Simulation summary

We ran PBE+U on V2MnCoAs2 (vanadium manganese cobalt arsenide) (space group R3m, rhombohedral) and found that its average volume per atom is 14.2 Å^3/atom.
We ran PET-OMat-S (machine-learned potential) on AuPdSi2 (space group Cmcm) (remark: doubtful: it relaxed to a cell whose proportions differ from the given one's by over 8%; without LO-TO splitting) and found that its ω_max(Γ) is 388 cm^-1.
When Mo4Te3 (space group R-3m) (-0.8% biaxial strain in the (0001) plane) is calculated with PBE, the strain along the (0001) plane normal is 0.376 %.
We ran MS2 on Nb2Ru3Ag intermetallic (space group R-3m, rhombohedral) (at the lattice parameters of Nb2Co3Ag) and found that its computed band-gap energy is 0.00 eV.
When Ga3N2P (space group Amm2) is calculated with r²SCAN+D3(BJ), the formation enthalpy is -0.02 eV per atom.
When HfZrAs2P2 (space group Pm) (+2.4% uniaxial strain along [100], other dimensions held) is calculated with PBE, the mean distance to the closest neighbouring atom is 2.666 Å, the minimum first-shell coordination distance d_min of As is 2.573 Å and the distance from arsenic to the furthest atom in its first coordination sphere is 2.993 Å.
When C4SiTi3 (space group P-43m, cubic) is calculated with PET-OMat-S (machine-learned potential), the lowest q = 0 optical phonon frequency ν_opt (minus sign if imaginary) is 209.3 cm^-1.
When antiperovskite Co3GaN (at the lattice parameters of Cr3GaN) is calculated with WC, the magnetic moment is 0.55 μB per atom.
When CuTi intermetallic (space group Pm-3m, cubic) (at the lattice parameters of CuZr) is calculated with r2SCAN (remark: doubtful), the DOS near EF (about ±0.2 eV) is 0.662 states/eV per atom and the spin polarisation near the Fermi level is -4.81 %.
We ran PBE on Mn5FeSn2 intermetallic (space group Amm2, orthorhombic) (at 15 GPa) (remark: doubtful) and found that its DOS near EF (about ±0.2 eV) is 0.661 states/eV per atom and its spin polarisation near the Fermi level is 10.04 %.
We ran r2SCAN on NaLaTi2O6 (sodium lanthanum titanium oxide) (space group Fm-3m, cubic) (remark: doubtful) and found that its hole effective mass (harmonic mean over directions) is 1.324 m₀.
We ran HSE03 on a freestanding sheet of F12MnSb2 (-0.75% in-plane uniaxial strain perpendicular to the shortest lattice vector) and found that its ionisation energy is 9.83 eV.